CaEu2Ag2 (space group R-3) was studied in r²SCAN, where its mass density equals 6.06 g cm⁻³, its signed distance to the hull of all other phases (positive above) equals 4 meV per atom, its atomization energy per atom equals 2.69 eV atom⁻¹ and its DOS(E_F) equals 0.78 per eV per atom.

Within r2SCAN+rVV10, K₃Na₃Bi₇Te₁₄ (space group P3m1, No. 156) is found to have a mass density of 6.17 g cm⁻³, a signed distance to the hull of all other phases (positive above) of 25 meV per atom, an atomization energy per atom of 2.80 eV atom⁻¹ and a DOS(E_F) of 0.29 per eV per atom.

K3HgInTeS3 (space group P21/c) was studied in r²SCAN, where its mass density equals 3.80 g cm⁻³, its signed distance to the hull of all other phases (positive above) equals 22 meV per atom and its atomization energy per atom equals 2.87 eV atom⁻¹.

Within r²SCAN, CaBi2Se4 (space group Imma) is found to have a mass density of 6.17 g cm⁻³, a signed distance to the hull of all other phases (positive above) of 57 meV per atom and an atomization energy per atom of 3.31 eV atom⁻¹.